PBEsol gives a single Ir adatom at a triangular-microfacet step edge (B step) on the (0001) face of Os an adsorption energy difference between the foot of the step and the terrace (step minus terrace, negative if the step is favored) of -0.843 eV.
RPBE gives a single In adatom at a close-packed step on vicinal Ta(110) an adsorption energy difference between the foot of the step and the terrace (step minus terrace, negative if the step is favored) of -0.585 eV.
PBEsol gives one Au adatom at the A step of Zr(0001), the step with a square microfacet an adsorption energy difference between the foot of the step and the terrace (step minus terrace, negative if the step is favored) of -0.446 eV.
r²SCAN+rVV10 gives a single Sn adatom at an A step (with a square microfacet) of Ir(111) an adsorption energy difference between the foot of the step and the terrace (step minus terrace, negative if the step is favored) of -1.183 eV.